With one-shot HSE06 on r2SCAN+rVV10 orbitals and geometries, we obtain for an M-phase (P21/c) HfO₂ (100) film with 6 layers of metal ions and vacuum on both sides (each face with 2 extra O in peroxide form per 27 Å² surface cell) (remark: this method missed its lab check; the k-mesh can miss a band edge) a depth of the bulk valence band maximum below the average of the two surface vacuum levels of 10.09 eV.